Simulation summary

HSE06 hybrid DFT predicts that the complex formed by a N substitutional on O and a Mo substitutional on In (NO–MoIn) in bixbyite indium sesquioxide (Ia$\bar{3}$) (charge +1, spin 1/2, on the In site with 6 O at a mean 2.19 Å, about C1 symmetry, nucleus: In with 5 O at 2.16 to 2.19 Å and 1 N at 2.40 Å, 3.31 Å from the atom with the most spin) has a C$_Q$(¹¹⁵In) of 181 MHz, a quadrupolar asymmetry parameter η$_Q$ of 0.43, a N↑ − N↓ in the atom's Voronoi cell of 0.001 electrons and a s contribution to the site's PAW-sphere spin magnetisation of 0.002 electrons.
LAK with a full core hole on r2SCAN geometries predicts that an O atom (neighbours Ga at 1.86 Å (which has 4 O), Ga at 1.92 Å (5 O), In at 2.12 Å (5 O); 3.59 Å from the defect) at an O vacancy (charge 0; the missing O was bonded to 1 In and 2 Ga; nearest metals Ga at 1.5 Å, In at 1.8 Å, Ga at 2.3 Å, Ga at 3.2 Å and Ga at 3.4 Å) in amorphous In-Ga-O with In:Ga = 1:5 (remark: such values missed their lab check; a learned potential made the glass) has an O K-edge NEXAFS onset shift referenced to the same atom without the defect of -0.25 eV and an O K-edge XAS spectral centroid relative to that of the same atom in the absence of the defect of 0.27 eV.